DFT results

r2SCAN predicts that IrCoSc2 [Fm-3m] has a cell volume per atom of 16.1 Å³/atom. r2SCAN+rVV10 gives AuAgAs2Te2 [P-1] a cell volume per atom of 25.4 Å³/atom.